Task: estimate the HISS result for a neutral Sb-on-Te antisite (site 2 of 3) in La₂SbTe₃ in P4/nmm, no. 129 (24-atom cell).
Answer: density of electronic states g(E) within roughly 0.4 eV on either side of the Fermi level 0.245 states/eV per atom

Q: What does DFT-PBEsol give for a Cd atom occupying an Au lattice site (site 3 of 4) in Au₈Pd₃ in C2/m, no. 12 (1 in 24)?
A: The density of electronic states g(E) within roughly 0.4 eV on either side of the Fermi level is 0.322 states/eV per atom.

Q: What does OFR2 give for a neutral Al vacancy in NbAlCN in P3m1, no. 156 (36-atom cell)?
A: The density of electronic states g(E) within roughly 0.4 eV on either side of the Fermi level is 0.344 states/eV per atom.

Q: What does r2SCAN+SOC give for a Ru atom occupying a Nb lattice site in WC-type NbN (1 in 18)?
A: The density of electronic states g(E) within roughly 0.4 eV on either side of the Fermi level is 0.145 states/eV per atom.

Q: What does DFT-HSE06 give for Cu₂Mg in P6₃/mmc, no. 194?
A: The density of electronic states g(E) within roughly 0.4 eV on either side of the Fermi level is 0.298 states/eV per atom.

Task: estimate the DFT-r2SCAN result for a neutral Au vacancy (next to 4 O) in AuO in C2/c (32-atom cell).
Answer: density of electronic states g(E) within roughly 0.4 eV on either side of the Fermi level 0.295 states/eV per atom

Q: What does MS-PBEl give for a Bi atom occupying a Te lattice site in Pt₂Se₃Te in P2/m, no. 10 (1 in 4)?
A: The density of electronic states g(E) within roughly 0.4 eV on either side of the Fermi level is 0.250 states/eV per atom.

Q: What does DFT-r2SCAN give for YCaSe₂ in R-3m, no. 166?
A: The density of electronic states g(E) within roughly 0.4 eV on either side of the Fermi level is 0.364 states/eV per atom.

Task: estimate the DFT-HSE06 result for a Sb atom occupying a Sn lattice site in Sn₂Ir in Fm-3m, no. 225 (1 in 16).
Answer: density of electronic states g(E) within roughly 0.4 eV on either side of the Fermi level 0.334 states/eV per atom

Q: What does DFT-PBEsol give for W2Si3C5 in Imm2?
A: The density of electronic states g(E) within roughly 0.4 eV on either side of the Fermi level is 0.378 states/eV per atom.

Q: What does AM05 give for Pd substituting for Mo in Mo3Ir in Pm-3n (1 in 24)?
A: The density of electronic states g(E) within roughly 0.4 eV on either side of the Fermi level is 0.940 states/eV per atom.

Task: estimate the DFT-HSE06 result for NiScLaP₂ in P6₃mc, no. 186 (remark: doubtful: the average over energy may be far from the value at the Fermi level itself, and can even change the other way).
Answer: density of electronic states g(E) within roughly 0.4 eV on either side of the Fermi level 0.118 states/eV per atom